First-principles data

compound	space group	functional	number of electrons in occupied 6d states per Np atom	mean energy of the filled neptunium 6d states measured from the Fermi level [eV]	number of electrons in occupied 5f states per Np atom	mean energy of the filled neptunium 5f states measured from the Fermi level [eV]	number of electrons in occupied 6p states per Po atom	mean energy of the filled polonium 6p states measured from the Fermi level [eV]
NpPo	R-3m	r2SCAN+rVV10	2.3	-3.07	4.3	-1.43	4.2	-3.95